Task: estimate the LDA on r²SCAN+rVV10 geometries result for the 180° domain wall on (010) in polar orthorhombic (Pca21) ZrO2 (with the tetragonal pattern reversed and the polar layers in register, which is locally Pbca, strained across the polar axis by +1.5% along a and 0% along b) (remark: not checked against measurements).
Answer: wall energy -20.5 mJ/m² and barrier for the whole wall to move one step (with oxygen staying in its cation tetrahedron) 538.5 mJ/m²

Q: What does r²SCAN+rVV10 give for the 180° domain wall on the (11-20) plane in wurtzite SiC (armchair IDB, +2% biaxial strain in the c-plane) (remark: not checked against measurements)?
A: The wall energy is 494.9 mJ/m², the barrier for the whole wall to move one step is 538.9 mJ/m², the field that removes the barrier for the whole wall to move at 0 K is 34 MV/cm and the change in polarization across the wall is 367.2 μC/cm².

Q: What does r²SCAN on r²SCAN+rVV10 geometries give for the 180° domain wall on the (10-10) plane in wurtzite Ga0.750Sc0.250N (IDB* boundary (zigzag), random-alloy model with 216 sites, one configuration only) (remark: not checked against measurements)?
A: The wall energy is 215 mJ/m².

Task: estimate the r²SCAN result for a 180° domain wall on the (110) plane of Pca2_1 Hf0.5Zr0.5O2 (with the tetragonal pattern reversed and the polar layers in register, cations ordered in planes that alternate along a) (remark: not checked against measurements).
Answer: wall energy 161.1 mJ/m², barrier for the whole wall to move one step (with oxygen crossing the cation plane) 65.6 mJ/m² and change in polarization across the wall (with oxygen crossing the cation plane) 137.1 μC/cm²

Task: estimate the HSE06 on r²SCAN+rVV10 geometries result for t-PbTiO3, 180° domain wall, (100) wall plane (remark: not checked against measurements).
Answer: wall energy 243.6 mJ/m²

Q: What does r²SCAN+rVV10 give for the 180° domain wall on the (21-30) plane in wurtzite GaN (IDB* with kinks 2.5 u.c. apart, migration step = shift of the existing kinks) (remark: not checked against measurements)?
A: The wall energy is 389.9 mJ/m², the barrier for the whole wall to move one step is 209.3 mJ/m², the field that removes the barrier for the whole wall to move at 0 K is 26 MV/cm and the change in polarization across the wall is 268.4 μC/cm².

Q: What does PBEsol on r²SCAN+rVV10 geometries give for the 180° domain wall on the (10-10) plane in wurtzite Zn0.917Be0.083O (IDB* boundary (zigzag), random-alloy model with 216 sites, one configuration only) (remark: not checked against measurements)?
A: The wall energy is 168 mJ/m² and the mean barrier for the wall to move one step, held flat is 250 mJ/m².

Q: What does r²SCAN on r²SCAN+rVV10 geometries give for a 180° domain wall on the (010) plane of Pca2_1 Hf0.982Si0.018O2 (tetragonal order parameter reversed, polar layers in phase, local symmetry Pbca, one randomly generated arrangement with 168 sites) (remark: not checked against measurements)?
A: The wall energy is -19 mJ/m².

Q: What does r²SCAN+rVV10 give for the 180° domain wall on the (10-10) plane in wurtzite Al0.870B0.130N (IDB* boundary (zigzag), random-alloy model with 216 sites, one configuration only) (remark: not checked against measurements)?
A: The wall energy is 240 mJ/m² and the mean barrier for the wall to move one step, held flat is 501 mJ/m².

Q: What does GGA-PBEsol give for the 180° domain wall on (100) in tetragonal BaTiO3 (with a and b clamped to SrTiO3) (remark: not checked against measurements)?
A: The wall energy is 16.2 mJ/m², the barrier for the whole wall to move one step is 59.9 mJ/m² and the change in polarization across the wall is 83.7 μC/cm².

Q: What does r²SCAN give for the 180° domain wall on the (21-30) plane in wurtzite CdS (IDB* model, kink interval 2½ cells, step mechanism: kink motion, biaxial strain (in the plane perpendicular to the polarization axis): +3%) (remark: not checked against measurements)?
A: The wall energy is 90 mJ/m², the barrier for the whole wall to move one step is 44.3 mJ/m² and the change in polarization across the wall is 93.6 μC/cm².

Task: estimate the r²SCAN on r²SCAN+rVV10 geometries result for a 180° domain wall on the (010) plane of Pca2_1 Hf0.929Ti0.071O2 (tetragonal order parameter reversed, polar layers in phase, local symmetry Pbca, one randomly generated arrangement with 168 sites) (remark: not checked against measurements).
Answer: wall energy -19 mJ/m² and mean barrier for the wall to move one step, held flat (with oxygen crossing the cation plane) 251 mJ/m²